With HSE06 on r2SCAN geometries, we obtain for an O atom (bonded to 2 In, 1 Ga and 1 Zn at 1.95 to 2.34 Å) in amorphous indium gallium zinc oxide with an atomic ratio of In:Ga:Zn = 2:3:1 (non-defective cell, melt-quench realization 7) (remark: such values missed their lab check; a learned potential made the glass) a ¹⁷O quadrupole coupling C_Q (eQV_zz/h) of 2.83 MHz.

Calculations on an O atom (bonded to 2 In and 2 Ga; 3.49 Å from the defect) at an O vacancy with one H 2.0 Å away (charge -1; as H on metal; the missing O was bonded to 3 In and 1 Ga; the metals nearest to the vacant site are Ga at 1.8 Å, In at 1.8 Å, In at 2.2 Å, In at 2.4 Å and Ga at 3.8 Å) in amorphous In-Ga-Zn oxide (In:Ga:Zn = 3:2:1) with HSE06 on r2SCAN geometries (remark: such values missed their lab check; a learned potential made the glass; it may ionize in a larger cell; metals trap two of the electrons, and in HSE06 such forms are almost never as stable as charge +1) yield a ¹⁷O quadrupole coupling C_Q (eQV_zz/h) of 3.44 MHz.

Calculations on an O atom (bonded to 2 In and 2 Zn at 1.96 to 2.21 Å) in amorphous indium-zinc oxide (1:2 In:Zn) (non-defective cell, melt-quench realization 3) with r2SCAN (remark: such values missed their lab check; a learned potential made the glass) yield a ¹⁷O quadrupole coupling C_Q (eQV_zz/h) of 2.11 MHz and an electric field gradient asymmetry parameter of 0.48.

With r2SCAN, we obtain for an O atom (bonded to 2 Ga and 1 Zn at 1.82 to 2.02 Å) in amorphous gallium-zinc oxide (1:2 Ga:Zn) (non-defective cell, melt-quench realization 7) (remark: such values missed their lab check; a learned potential made the glass) a ¹⁷O quadrupole coupling C_Q (eQV_zz/h) of 5.39 MHz and an electric field gradient asymmetry parameter of 0.51.

Calculations on an O atom (bonded to 3 Ga at 1.83 to 1.93 Å) in amorphous Ga-Zn oxide (Ga:Zn = 1:1) (defect-free, quenched sample 7) with HSE06 on r2SCAN geometries (remark: such values missed their lab check; a learned potential made the glass) yield a ¹⁷O quadrupole coupling C_Q (eQV_zz/h) of 5.93 MHz.

Calculations on an O atom (bonded to 1 Ga and 2 Zn; 3.33 Å from the defect) at interstitial H (charge +1; as a hydroxyl; nearest metals Ga at 2.3 Å, Ga at 2.5 Å, Ga at 2.5 Å, Ga at 2.7 Å and Zn at 2.8 Å) in amorphous gallium-zinc oxide (2:1 Ga:Zn) with LAK on r2SCAN geometries (remark: such values missed their lab check; a learned potential made the glass; includes a lasting rearrangement of the glass) yield a ¹⁷O quadrupole coupling C_Q (eQV_zz/h) of 5.07 MHz.

With r2SCAN, we obtain for an O atom (bonded to 3 In and 1 Zn at 1.90 to 2.36 Å) in amorphous indium gallium zinc oxide with an atomic ratio of In:Ga:Zn = 5:1:3 (non-defective cell, melt-quench realization 6) (remark: such values missed their lab check; a learned potential made the glass) a ¹⁷O quadrupole coupling C_Q (eQV_zz/h) of -2.40 MHz and an electric field gradient asymmetry parameter of 0.70.

With LAK on r2SCAN geometries, we obtain for an O atom (bonded to 4 In; 3.01 Å from the defect) at an O vacancy holding two H (charge +2; as one H on metal and a hydroxyl; the missing O was bonded to 2 In and 1 Ga; nearest metals Ga at 1.8 Å, In at 2.3 Å, In at 2.9 Å, In at 3.7 Å and Ga at 3.7 Å) in amorphous In-Ga oxide (In:Ga = 1:1) (remark: such values missed their lab check; a learned potential made the glass) a ¹⁷O quadrupole coupling C_Q (eQV_zz/h) of -1.94 MHz.

Calculations on an O atom (bonded to 3 Ga; 2.80 Å from the defect) at an O vacancy (charge 0; the missing O was bonded to 2 Ga and 1 Zn; nearest metals Ga at 1.7 Å, Ga at 1.7 Å, Zn at 2.8 Å, Ga at 3.2 Å and Ga at 3.3 Å) in amorphous In-Ga-Zn oxide (In:Ga:Zn = 1:3:2) with LAK on r2SCAN geometries (remark: such values missed their lab check; a learned potential made the glass) yield a ¹⁷O quadrupole coupling C_Q (eQV_zz/h) of 5.34 MHz.

With LAK on r2SCAN geometries, we obtain for an O atom (bonded to 2 In and 2 Ga; 3.26 Å from the defect) at an O vacancy (charge 0; the missing O was bonded to 2 In and 1 Ga; nearest metals In at 1.6 Å, Ga at 1.6 Å, In at 2.3 Å, In at 3.2 Å and Ga at 3.5 Å) in amorphous indium-gallium oxide (3:1 In:Ga) (remark: such values missed their lab check; a learned potential made the glass) a ¹⁷O quadrupole coupling C_Q (eQV_zz/h) of 2.73 MHz.

Calculations on an O atom (bonded to 2 In and 2 Ga; 2.57 Å from the defect) at an O vacancy holding one H (charge -1; as H on metal; the missing O was bonded to 2 In and 1 Ga; nearest metals Ga at 1.5 Å, In at 2.0 Å, In at 2.6 Å, In at 3.2 Å and Ga at 3.2 Å) in amorphous indium-gallium oxide (2:1 In:Ga) with LAK on r2SCAN geometries (remark: such values missed their lab check; a learned potential made the glass; it may ionize in a larger cell; metals trap two of the electrons, and in HSE06 such forms are almost never as stable as charge +1) yield a ¹⁷O quadrupole coupling C_Q (eQV_zz/h) of 1.99 MHz.

With HSE06 on r2SCAN geometries, we obtain for an O atom (bonded to 3 Ga; 2.86 Å from the defect) at interstitial H (charge -1; as a hydroxyl; nearest metals Ga at 2.4 Å, Ga at 2.6 Å, Ga at 2.7 Å, Ga at 2.7 Å and Ga at 2.8 Å) in amorphous indium-gallium oxide (1:5 In:Ga) (remark: such values missed their lab check; a learned potential made the glass; metals trap two of the electrons, and in HSE06 such forms are almost never as stable as charge +1) a ¹⁷O quadrupole coupling C_Q (eQV_zz/h) of 6.42 MHz.

Calculations on an O atom (bonded to 1 In, 1 Ga and 2 Zn; 3.42 Å from the defect) at an O vacancy holding one H (charge +1; as H on metal; the missing O was bonded to 4 Zn; nearest metals Zn at 1.9 Å, Zn at 1.9 Å, Zn at 1.9 Å, Zn at 2.2 Å and Ga at 3.4 Å) in amorphous indium gallium zinc oxide with an atomic ratio of In:Ga:Zn = 5:1:6 with HSE06 on r2SCAN geometries (remark: such values missed their lab check; a learned potential made the glass) yield a ¹⁷O quadrupole coupling C_Q (eQV_zz/h) of -1.39 MHz.

With LAK on r2SCAN geometries, we obtain for an O atom (bonded to 1 Ga and 3 Zn; 3.37 Å from the defect) at interstitial H (charge +1; as a hydroxyl; nearest metals Zn at 2.5 Å, Zn at 2.5 Å, Zn at 2.6 Å, Zn at 2.8 Å and Zn at 2.9 Å) in amorphous Ga-Zn oxide (Ga:Zn = 1:5) (remark: such values missed their lab check; a learned potential made the glass; includes a lasting rearrangement of the glass) a ¹⁷O quadrupole coupling C_Q (eQV_zz/h) of -3.15 MHz.

Calculations on an O atom (bonded to 3 In and 1 Ga at 1.87 to 2.54 Å) in amorphous indium gallium zinc oxide with an atomic ratio of In:Ga:Zn = 4:1:1 (non-defective cell, melt-quench realization 7) with HSE06 on r2SCAN geometries (remark: such values missed their lab check; a learned potential made the glass) yield a ¹⁷O quadrupole coupling C_Q (eQV_zz/h) of -2.81 MHz.

Calculations on an O atom (bonded to 1 In, 1 Ga and 1 Zn; 3.79 Å from the defect) (the higher in coupling of 2 such) at interstitial H (charge +1; as a hydroxyl; nearest metals Zn at 2.5 Å, Zn at 2.5 Å, Zn at 2.6 Å, In at 2.7 Å and In at 3.2 Å) in amorphous In-Ga-Zn oxide (In:Ga:Zn = 2:1:3) with LAK on r2SCAN geometries (remark: such values missed their lab check; a learned potential made the glass; includes a lasting rearrangement of the glass) yield a ¹⁷O quadrupole coupling C_Q (eQV_zz/h) of 4.60 MHz.

Calculations on an O atom (bonded to 1 In and 2 Ga; 2.82 Å from the defect) at interstitial H (charge +1; as a hydroxyl; nearest metals Ga at 2.4 Å, In at 2.8 Å, Ga at 2.8 Å, In at 3.0 Å and Ga at 3.1 Å) in amorphous In-Ga oxide (In:Ga = 1:2) with LAK on r2SCAN geometries (remark: such values missed their lab check; a learned potential made the glass) yield a ¹⁷O quadrupole coupling C_Q (eQV_zz/h) of 5.00 MHz.

With r2SCAN, we obtain for an O atom (bonded to 4 In at 2.08 to 2.32 Å) in amorphous indium-zinc oxide (5:1 In:Zn) (non-defective cell, melt-quench realization 5) (remark: such values missed their lab check; a learned potential made the glass) a ¹⁷O quadrupole coupling C_Q (eQV_zz/h) of 2.62 MHz and an electric field gradient asymmetry parameter of 0.34.

Calculations on an O atom (bonded to 1 In, 1 Ga and 1 Zn; 2.47 Å from the defect) at an O vacancy holding two H (charge 0; as two H on metals; the missing O was bonded to 2 Ga and 1 Zn; nearest metals Zn at 1.7 Å, Ga at 1.9 Å, Ga at 2.1 Å, Ga at 3.1 Å and Zn at 3.3 Å) in amorphous indium gallium zinc oxide with an atomic ratio of In:Ga:Zn = 1:2:1 with LAK on r2SCAN geometries (remark: such values missed their lab check; a learned potential made the glass) yield a ¹⁷O quadrupole coupling C_Q (eQV_zz/h) of 5.12 MHz.

Calculations on an O atom (bonded to 1 In, 1 Ga and 2 Zn; 3.56 Å from the defect) at interstitial H (charge +1; as a hydroxyl; nearest metals Ga at 2.4 Å, Ga at 2.5 Å, Zn at 2.8 Å, In at 3.4 Å and Zn at 3.5 Å) in amorphous indium gallium zinc oxide with an atomic ratio of In:Ga:Zn = 1:3:6 with HSE06 on r2SCAN geometries (remark: such values missed their lab check; a learned potential made the glass; the sign means little, as η is near 1) yield a ¹⁷O quadrupole coupling C_Q (eQV_zz/h) of 3.35 MHz.

Calculations on an O atom (bonded to 2 Ga and 1 Zn; 2.34 Å from the defect) at an O vacancy (charge 0; the missing O was bonded to 3 Ga; nearest metals Ga at 1.2 Å, Ga at 1.7 Å, Ga at 2.6 Å, Ga at 3.1 Å and Ga at 3.1 Å) in amorphous Ga-Zn oxide (Ga:Zn = 5:1) with LAK on r2SCAN geometries (remark: such values missed their lab check; a learned potential made the glass; includes a lasting rearrangement of the glass) yield a ¹⁷O quadrupole coupling C_Q (eQV_zz/h) of 4.92 MHz.

With LAK on r2SCAN geometries, we obtain for an O atom (bonded to 4 In; 3.55 Å from the defect) at an O vacancy holding two H (charge 0; as two H on metals; the missing O was bonded to 2 In and 2 Zn; nearest metals Zn at 2.1 Å, In at 2.3 Å, In at 2.5 Å, In at 3.0 Å and Zn at 3.3 Å) in amorphous indium-zinc oxide (2:1 In:Zn) (remark: such values missed their lab check; a learned potential made the glass; includes a lasting rearrangement of the glass; the sign means little, as η is near 1) a ¹⁷O quadrupole coupling C_Q (eQV_zz/h) of -1.20 MHz.

With HSE06 on r2SCAN geometries, we obtain for an O atom (bonded to 3 Ga; 3.12 Å from the defect) at an O vacancy holding two H (charge +2; as one H on metal and a hydroxyl; the missing O was bonded to 3 Ga; nearest metals Ga at 1.8 Å, Ga at 1.8 Å, Ga at 2.3 Å, Ga at 2.9 Å and Ga at 3.3 Å) in amorphous Ga2O3 (remark: such values missed their lab check; a learned potential made the glass) a ¹⁷O quadrupole coupling C_Q (eQV_zz/h) of 5.94 MHz.

Calculations on an O atom (bonded to 3 Ga; 3.02 Å from the defect) at an O vacancy holding two H (charge 0; as two H on metals; the missing O was bonded to 1 In, 1 Ga and 1 Zn; nearest metals Ga at 1.7 Å, Zn at 2.1 Å, In at 2.3 Å, Ga at 3.3 Å and Ga at 3.7 Å) in amorphous In-Ga-Zn oxide (In:Ga:Zn = 1:4:1) with LAK on r2SCAN geometries (remark: such values missed their lab check; a learned potential made the glass) yield a ¹⁷O quadrupole coupling C_Q (eQV_zz/h) of 4.53 MHz.